## Ba₂CuZn₃Ga₄ (P4̄m2, no. 115)
r2SCAN results
principal component of the electric field gradient at the barium site: 1.57 ×10²¹ V/m²
ηQ(Ba): 0.17
Ba quadrupolar coupling constant CQ (absolute value): 8.95 MHz
highest Ba NQR frequency: 4.50 MHz
principal component of the electric field gradient at the copper site: 1.51 ×10²¹ V/m²
ηQ(Cu): 0.00

## Sr2InRhO6 (Fm-3m)
r2SCAN results
dip position in the reflection spectrum: 580 nm
reflectivity at the bottom of the spectral dip: 13 %

## Mg₄Pt₅Ga (P4/mmm, no. 123)
r2SCAN results
calculated Eg^SOC: 0.00 eV

## RbRa₂AtO₆ (R3̄, no. 148)
HSE06 results
calculated min. direct gap: 3.33 eV
calculated Eg^SOC: 2.98 eV
calculated direct band gap with SOC: 3.38 eV

## BaAg₂ZnAl (Imm2, no. 44)
r2SCAN results
L*: 85
redness (a*): 2
CIELAB b*: 2
C* value in CIELAB color space: 3

## CuAuF₆ (R3̄, no. 148)
HSE06 results
calculated min. direct gap: 1.45 eV
calculated Eg^SOC: 1.21 eV

## La₆SiSb₂S₃ (C2/m, no. 12), 121Sb Mössbauer resonance
r2SCAN+rVV10 results
antimony isomer shift referenced to InSb: 1.12 mm/s
Sb quadrupole coupling constant: -0.86 mm/s
principal component of the electric field gradient at the antimony site: 1.96 ×10²¹ V/m²
ηQ(Sb): 0.66

## HfTa₅B₄ (P4/m, no. 83)
r2SCAN results
orbital-resolved DOS at EF for Hf 5d (eV⁻¹ per Hf atom): 0.53
orbital-resolved DOS at EF for Ta 5d (eV⁻¹ per Ta atom): 0.43
orbital-resolved DOS at EF for B 2p (eV⁻¹ per B atom): 0.090

## Tl2HgPuCl6 (R3)
r2SCAN+rVV10 shifted to the HSE06 gap results
long-wavelength refractive index: 1.94
clamped-ion dielectric permittivity ε(∞): 3.78
index of refraction at 589 nm: 2.05
birefringence Δn at long wavelengths: 0.110
birefringence at a wavelength of 589 nm: 0.171
photon energy at which the direct absorption coefficient reaches 1 μm⁻¹: 1.73 eV

## La₃NiGeS₇ (P1, no. 1)
r2SCAN results
B0: 64 GPa

## ScTi₂Te₄ (C2/m, no. 12)
r2SCAN+rVV10 results
enthalpy of formation: -1.1 eV/atom

## Zr₄PtGa₃ (Pmm2, no. 25)
r2SCAN results
L*: 75
redness (a*): 1
CIELAB b*: 5
C* value in CIELAB color space: 5

## Sr₃CoN₃ (P6₃/m, no. 176)
r2SCAN results
average Bader volume per Sr atom: 19.6 Å³
average Bader volume per Co atom: 14.8 Å³
average Bader volume per N atom: 19.6 Å³

## C₈H₂₀AlNO (P1̄, no. 2)
r2SCAN+rVV10 results
C44: 6.4 GPa
C55: 5.8 GPa
C66: 4.9 GPa
C14: 1.6 GPa
C15: 2.3 GPa
C16: 0.8 GPa

## Fr₂LiSbBr₆ (Fm3̄m, no. 225)
r2SCAN+rVV10 shifted to the HSE06 gap results
long-wavelength refractive index: 2.07
clamped-ion dielectric permittivity ε(∞): 4.28
index of refraction at 589 nm: 2.19
Abbe no.: 11
photon energy at which the direct absorption coefficient reaches 1 μm⁻¹: 3.46 eV
calculated onset energy in excess of the band gap Eg: 0.46 eV

## Fe₆O₇F₅ (C2, no. 5)
HSE06 results
largest sphere-integrated Fe moment magnitude: 3.95 μB
largest sphere-integrated O moment magnitude: 0.11 μB

## Pt₃Ga₂S₂ (R3̄m, no. 166)
r2SCAN results
dip position in the reflection spectrum: 420 nm
reflectivity at the bottom of the spectral dip: 35 %

## Ba₄BiSn₃O₁₂ (Im3̄m, no. 229)
r2SCAN results
Re(ε) at 633 nm: 4.8
Im(ε) at 633 nm: 1.2

## Cs₄VTe₄ (P4₂/nmc, no. 137)
r2SCAN+rVV10 results
enthalpy of formation: -1.0 eV/atom

## Tl2MnTe3O12 (R-3m)
HSE06 results
calculated min. direct gap: 3.10 eV
calculated Eg^SOC: 3.10 eV

## Y₆CrSb₂ (P6̄2m, no. 189)
r2SCAN+rVV10 results
Drude plasma energy ħΩ_p: 1.95 eV
Fermi-surface rms average of vF: 2.79 ×10⁵ m/s
resistivity–mean free path product (ρλ): 38.4 ×10⁻¹⁶ Ω m²
min. plasma freq.: 1.56 eV
plasma frequency along the direction where it is highest: 2.55 eV
ρ0λ along the best axis: 20.6 ×10⁻¹⁶ Ω m²

## Ti₅AgZn₄ (P4/mmm, no. 123)
r2SCAN results
Drude plasma energy ħΩ_p: 4.09 eV
Fermi-surface rms average of vF: 4.35 ×10⁵ m/s
resistivity–mean free path product (ρλ): 13.5 ×10⁻¹⁶ Ω m²
min. plasma freq.: 1.62 eV
plasma frequency along the direction where it is highest: 4.88 eV
ρ0λ along the best axis: 9.66 ×10⁻¹⁶ Ω m²

## Li₃Pd₂Sn (Fddd, no. 70)
r2SCAN results
orbital-resolved DOS at EF for Pd 4d (eV⁻¹ per Pd atom): 0.18
orbital-resolved DOS at EF for Sn 5s (eV⁻¹ per Sn atom): 0.076
orbital-resolved DOS at EF for Sn 5p (eV⁻¹ per Sn atom): 0.40

## Na4RuH6 (R-3c)
r2SCAN results
number of 4d electrons per ruthenium atom in filled states: 7.8
occupied Ru 4d band center relative to the valence band maximum: -0.89 eV
number of 1s electrons per hydrogen atom in filled states: 1.3
occupied H 1s band center relative to the valence band maximum: -3.05 eV